NaBaAlF₆ (P4₂/mmc, No. 131) was studied in r²SCAN, where its density equals 3.77 g/cm³, its energy above competing phases equals 45 meV/atom and its cohesive energy equals 5.13 eV/atom.